- La3MgPt8 (R3m): r2SCAN density of states at the Fermi energy 0.43 per eV per atom
- titanium aluminum germanide TiAl2Ge (I4/mmm, no. 139): r2SCAN density of states at the Fermi energy 0.44 per eV per atom
- Ti2CAs (P63/mmc): r2SCAN density of states at the Fermi energy 0.64 per eV per atom
- hafnium (Im-3m, no. 229): r2SCAN density of states at the Fermi energy 1.79 per eV per atom